Calculated properties

MgZn₃Se₄ (space group P4̄3m), Zn_Se
functional: DD-RSH-CAM
0–0 transition energy for hole capture starting from charge state +1: 2.10 eV
Franck-Condon shift dFC for capture of a hole by a center of charge +1: 0.69 eV
mean phonon energy of the q → q + 1 hole-capture transition with q = +1: 18 meV
lower-bound estimate of the Huang–Rhys parameter S for hole trapping in charge state +1: 38.4
classical activation energy for non-radiative capture of a hole by the defect with charge +1: 0.71 eV
peak photon energy emitted if hole capture by the +1 charge state is radiative: 1.41 eV